| compound | symmetry | method | remark | formation energy per atom [eV per atom] |
|---|---|---|---|---|
| B2Al4Sb3As3 | P3m1 | PET-OMat-S (machine-learned potential) | - | -0.03 |
| Co-Ni-Cu compound Co3NiCu2 | P4mm | r2SCAN-L | doubtful: it includes the strain energy of another functional's geometry | 0.07 |
| ZrNb2N | P4/nmm | vdW-DF2 | - | -0.82 |
| Ga2Hg2S3Se | R3m | PET-OMAD-S (machine-learned potential) | doubtful: it includes the strain energy of another functional's geometry | -0.23 |
| Hg2Cd5S6Se | R3m | DFT-r2SCAN | - | -0.62 |
| indium aluminum telluride (InAlTe2) | R-3m | WC | doubtful: it includes the strain energy of another functional's geometry | -0.29 |
| Ti-Ni-Al compound Ti3Ni2Al | P4/mmm | PET-OMat-S (machine-learned potential) | - | -0.37 |
| Ti6C3N2 | C2/m | TPSS | doubtful: it includes the strain energy of another functional's geometry | -1.32 |